Computed values

Task: estimate the PBE result for LaScNb2O8 in C2 (remark: doubtful).
Answer: hole effective mass mh* harmonically averaged over directions 1.786 m0

Task: estimate the PBEsol result for TiTaN2 in P-3m1.
Answer: formation energy per atom -1.40 eV per atom

Task: estimate the SevenNet-0 (machine-learned potential) result for Bi3ScO6 in P3m1.
Answer: average volume per atom 14.6 A^3/atom

Q: What does PET-OMat-S (machine-learned potential) give for orthorhombic AuTe2I in Pmma, no. 51 (under uniaxial strain of -1.6% in the [010] direction)?
A: The strain energy is 1.919 meV per atom and the uniaxial stress (tension positive) is -1.176 GPa.

Task: estimate the rev-vdW-DF2 result for monoclinic Sn7ZnO8 in Cm, no. 8.
Answer: me* 0.48 m0

Q: What does PBE+D3(BJ) give for hexagonal MoReTe4 in P-6m2, no. 187?
A: The average volume per atom is 24.2 A^3/atom.

Task: estimate the PBE0@PBE result for t-ZrO2 (-1.6% (001) biaxial strain).
Answer: computed E_gap 6.88 eV
In the lab, unstrained ZrO2 (tetragonal, P42/nmc) shows a band gap of 5.8 eV.

Q: What does r2SCAN+rVV10 give for monoclinic PtSSe in C2/m, no. 12 (remark: doubtful)?
A: The N(E) within ~0.2 eV of EF is 0.101 states/eV per atom.

Task: estimate the PBE+D3(BJ) result for trigonal ordered WS1.5Se0.5 in P3m1, no. 156 (-1% (0001) biaxial strain).
Answer: computed direct gap Eg,dir 1.587 eV

Q: What does SCAN give for rhombohedral NaInF4 in R-3m, no. 166?
A: The computed E_gap is 4.95 eV.

Task: estimate the PBE result for tetragonal Sr2AlNbO6 in P4/mmm, no. 123.
Answer: me* 0.88 m0

Task: estimate the rev-vdW-DF2 result for monoclinic SnPbCl4 in P2/m, no. 10.
Answer: me* 0.53 m0